DFT results

Task: estimate the DFT-r2SCAN result for the (110) surface of Sc4TiIn5 (space group P4/mmm) (4.4 Å film).
Answer: surface energy 1.03 J m⁻²

Task: estimate the MACE-MPA-0 (machine-learned potential) result for $\mathrm{V_{Cd}}^{0}$ (next to 4 S) in ordered CdS$_{0.8}$Se$_{0.2}$ (space group I-4) (30 atoms per supercell, pure elements as reference).
Answer: ΔE$_f$ 2.62 eV

Task: estimate the rVV10 result for a sheet of Hf3Se2 (space group I4/mmm) (1 layer) (remark: doubtful).
Answer: work function 4.08 eV

Task: estimate the DFT-r2SCAN result for the (10-11) Fe$_4$Ni surface (space group R-3m) (film 8.4 angstroms in thickness).
Answer: work function 4.30 eV